Computed values

Q: What does r²SCAN give for ThPtAl in P-62m?
A: The ħω_p (r²SCAN) is 2.72 eV, the line resistivity at 8 nm linewidth and 300 K (square cross-section, r2SCAN) is 47.1 μΩ-cm, the phonon-limited resistivity at 77 K from the Ziman formula (r2SCAN) is 7.81 μΩ-cm, the r2SCAN phonon-limited TCR at 300 K is 0.35 % per K, the Drude momentum relaxation time at T = 300 K calculated with r²SCAN is 17.3 fs and the ρ_max/ρ_min over crystal directions in r2SCAN is 1.89.

Task: estimate the r²SCAN result for 1T-TiTe2 in P-3m1.
Answer: ħω_p (r²SCAN) 2.38 eV, phonon-limited resistivity at 77 K from the Ziman formula (r2SCAN) 15.27 μΩ-cm, r2SCAN phonon-limited TCR at 300 K 0.35 % per K, Drude momentum relaxation time at T = 300 K calculated with r²SCAN 9.8 fs, electrical resistivity anisotropy ratio (max/min) 7.56 and ρ_ph(300 K) along the most conductive axis 62.66 μΩ-cm

Q: What does r²SCAN give for LaTiGe3 in #194?
A: The ħω_p (r²SCAN) is 2.80 eV, the line resistivity at 8 nm linewidth and 300 K (square cross-section, r2SCAN) is 74.3 μΩ-cm, the phonon-limited resistivity at 77 K from the Ziman formula (r2SCAN) is 3.75 μΩ-cm, the r2SCAN phonon-limited TCR at 300 K is 0.38 % per K, the Drude momentum relaxation time at T = 300 K calculated with r²SCAN is 21.6 fs and the ρ_max/ρ_min over crystal directions in r2SCAN is 1.11.

Task: estimate the r²SCAN result for TiAsTe in #71.
Answer: ħω_p (r²SCAN) 1.57 eV, line resistivity at 8 nm linewidth and 300 K (square cross-section, r2SCAN) 87.8 μΩ-cm, phonon-limited resistivity at 77 K from the Ziman formula (r2SCAN) 6.59 μΩ-cm, r2SCAN phonon-limited TCR at 300 K 0.38 % per K, electron momentum relaxation time at 300 K (Drude model) 38.7 fs and ρ_max/ρ_min over crystal directions in r2SCAN 2.37